{"compound": "diffusion of the pair of substitutional Mn and a vacancy on Al sites along the Σ3 (112)[1-10] symmetric tilt grain boundary in CsCl-type IrAl", "method": "DFT-PBEsol", "remark": "not checked against measurements", "energy of the defect at the boundary minus that of the same defect in bulk IrAl [eV]": 0.43}